Computed values

Compound  System  Functional  Remark  Specific resistance added to the clean boundary's [fΩ m²]  Specific resistance [fΩ m²]  Mean electron reflection probability [%]  Landauer conductance per area [×10¹⁵ S/m²]
B at the (11-21)[1-100] symmetric tilt grain boundary in hcp Ru  interstitial, 1.19 solute atoms per nm²  r²SCAN + Landauer transport  this method missed its lab check on pure metals' clean boundaries; may not be converged  0.076  0.472  42.5  0.9004
symmetric Σ17 (530)[001] tilt boundary in bcc Mo with Cu atoms at the interface  substituting for Mo, 3.46 solute atoms per nm²  r²SCAN + Landauer transport  this method missed its lab check on pure metals' clean boundaries; may not be converged  -0.059  0.802  49.0  0.6111
hydrogen at the symmetric [1-10] tilt boundary Σ3 (112) of fcc rhodium  interstitial, 1.41 solute atoms per nm²  r²SCAN + Landauer transport  this method missed its lab check on pure metals' clean boundaries; may not be converged  -0.001  0.366  45.9  1.252
S at the Σ = 9 (221)[1-10] symmetric tilt grain boundary in fcc Cu  substituting for Cu, 2.61 solute atoms per nm²  LAK + Landauer transport  the same calculation in r2SCAN missed its lab check on pure metals' clean boundaries  0.284  0.538  37.9  0.7056
Σ5 (310)[001] symmetrical tilt grain boundary of CsCl-type NiAl with interstitial oxygen  1.29 solute atoms per nm²  r²SCAN + Landauer transport  this method missed its lab check on pure metals' clean boundaries  0.080  0.655  39.6  0.6046
Σ9(221)[1-10] STGB in CsCl-type RuAl with Cu substituted for Al  3.75 solute atoms per nm²  r²SCAN + Landauer transport  this method missed its lab check on pure metals' clean boundaries; may not be converged  0.337  1.19  62.1  0.5228
S substituting for Si at the Σ9 (221)[1-10] symmetric tilt grain boundary in fluorite CoSi2  0.79 solute atoms per nm²  r²SCAN + Landauer transport  this method missed its lab check on pure metals' clean boundaries; may not be converged  -0.070  1.91  60.8  0.3187
Si solute at the Ir Σ5(210)[001] STGB (fcc)  substituting for Ir, 3.03 solute atoms per nm²  PBEsol + Landauer transport  the same calculation in r2SCAN missed its lab check on pure metals' clean boundaries; may not be converged  0.275  0.723  59.8  0.8283